DFT results

compound, space group, theory, frequency of the highest phonon mode [cm-1], highest LO phonon frequency at Γ [cm-1], centroid of the phonon DOS [cm-1], Debye temperature from the mean phonon frequency [K], widest gap in the phonon density of states [cm-1], zero-point vibrational energy [meV per atom]
YScSi₂O₇, C2, r²SCAN, 1128, 1128, 465, 892, 148, 86.5
Sc2TiO5, Cmc21, r²SCAN, 857, 857, 386, 740, 0, 71.8